Computed values

r²SCAN gives silver impurity at the (11-21)[1-100] symmetric tilt boundary in hexagonal close-packed ruthenium (replacing ruthenium 0.7 Å from the grain-boundary plane, one solute atom for every 0.84 nm²) (remark: this method missed its lab check) a segregation energy from a substitutional site in bulk Ru (negative if bound) of -0.49 eV.
PBEsol gives Ti at the coincidence interface of Ru(0001) with Ti-terminated TiN(111) (one solute atom per 1.01 nm², matched at 16:13 surface cells, rotated by 13.9°, TiN strained by 0.3% and 0.3%) (remark: not checked against measurements; an idealized interface, with no sites tried inside the TiN) a segregation energy from a substitutional site in bulk Ru (negative if bound) (most stable site) of -0.20 eV.